gaseous C2HF, name: fluoroacetylene by G0W0@ωB97X-D3(BJ)//ωB97X-D3(BJ) (remark: not checked against measurements) -> binding energy of occupied level 4 (counted from the highest, with levels of like energy grouped) 21.4 eV, binding energy of occupied level 5 (counted from the highest, with levels of like energy grouped) 25.2 eV, binding energy of occupied level 6 (counted from the highest, with levels of like energy grouped) 40.3 eV